DFT results

compound; case; theory; interatomic distance r(Ti-O) for the bond to the departing group [Å]; magnitude of the imaginary vibrational frequency [1/cm]; bond-forming Ti–F distance [Å]; entering group–reaction centre–leaving group angle [degrees]
transition state 2 of the Ti(OH)3-OTi(OH)3 + HF2⁻ reaction in aqueous solution (Ti–O scission, cluster model of TiO2); "2 further explicit waters, etchant at 1 mol/L, a path on which the metal first binds the new group; at this point: Ti-F forms"; B3LYP-D4/C-PCM; 1.894; 88; 2.459; 88